First-principles data

## carborundum (space group P63mc), Si-site Nb at the C core of the vacancy-type Frank partial dislocation, 4H polytype, Burgers vector 1/4[0001], line along ⟨11-20⟩, fault plane (0001), lowest core structure found, one defect per 12.3 Å of line
DFT-r2SCAN results
remark: this method missed its lab check in Si
defect–dislocation binding energy at E_F = E_V + 0.57 eV, positive for attraction: 2.15 eV
defect–dislocation binding energy at E_F = E_V + 1.74 eV, positive for attraction: 2.62 eV

## gallium monoarsenide (space group F-43m), Ni_Ga substitutional defect at a 90° Shockley partial with As core, Burgers vector 1/6⟨112⟩, line along ⟨110⟩, glide plane (111), core structure: glide set, with the double-period reconstruction, one defect per 16.0 Å of line
dielectric-dependent r2SCAN hybrid on r2SCAN geometries results
remark: the same calculation in r2SCAN missed its lab check in Si; includes the potential of a charged line, which depends on the cell
E_b to the dislocation (E_b > 0 attractive), E_F at midgap, q_core = -2, q_bulk = -1: 0.80 eV